DFT results

| Crystal | Space group | System | Method | Remark | Result |
|---|---|---|---|---|---|
| fluorite-type PtSn₂ | Fm-3m, no. 225 | - | PET-OMat-S (machine-learned potential) | - | lowest q = 0 optical phonon frequency ν_opt (minus sign if imaginary) 114.1 cm-1 |
| TiPd₃ | Pm-3m, no. 221 | constrained to the TiRh₃ lattice | PBE | - | lowest q = 0 optical phonon frequency ν_opt (minus sign if imaginary) 150.7 cm-1 |
| CaCdSn₂ | P4/mmm, no. 123 | - | PBE | - | lowest q = 0 optical phonon frequency ν_opt (minus sign if imaginary) 47.81 cm-1 |
| Hf₂Au₃Al₃ | Amm2, no. 38 | - | SevenNet-0 (machine-learned potential) | - | lowest q = 0 optical phonon frequency ν_opt (minus sign if imaginary) 27.61 cm-1 |
| MgZnO2 | R3m | at 6 GPa | PBE | - | lowest q = 0 optical phonon frequency ν_opt (minus sign if imaginary) 112.4 cm-1; average high-frequency dielectric constant 3.756 |
| Sc2RuN2O2 | P-6m2 | - | MACE-MPA-0 (machine-learned potential) | - | lowest q = 0 optical phonon frequency ν_opt (minus sign if imaginary) -109.5 cm-1 |
| Ca₃SiSe | Imma, no. 74 | -1% biaxial strain parallel to (001) | MACE-MPA-0+D3(BJ) (machine-learned potential) | - | lowest q = 0 optical phonon frequency ν_opt (minus sign if imaginary) -55.19 cm-1 |
| ordered Ga₀.₅Al₁.₅S₃ | R3, no. 146 | - | PBE | - | lowest q = 0 optical phonon frequency ν_opt (minus sign if imaginary) 107.6 cm-1; average high-frequency dielectric constant 8.031; static refractive index n(0) averaged over directions 2.834; birefringence Δn (n_e − n_o) 0.040 |
| PbSi₄C₃Ge₂ | I-4m2, no. 119 | - | MACE-MPA-0 (machine-learned potential) | doubtful: it relaxed to a cell whose proportions differ from the given one's by over 8% | lowest q = 0 optical phonon frequency ν_opt (minus sign if imaginary) 55.06 cm-1 |
| CoRuAl₂ | P4/mmm, no. 123 | +1.5% strain applied along the [001] axis | MACE-MPA-0 (machine-learned potential) | - | lowest q = 0 optical phonon frequency ν_opt (minus sign if imaginary) 162.1 cm-1 |
| PdInAl | F-43m, no. 216 | - | PBE | - | lowest q = 0 optical phonon frequency ν_opt (minus sign if imaginary) 163.7 cm-1 |
| InAlPAs | R3m, no. 160 | - | PBEsol | - | lowest q = 0 optical phonon frequency ν_opt (minus sign if imaginary) 66.21 cm-1 |